Formula; Symmetry; Functional; Result
MgNi2GaH; P4/mmm; r2SCAN meta-GGA; volume 11 Å³ per atom
RbFeAs; P4/nmm; r2SCAN meta-GGA; formation energy -0.3 eV per atom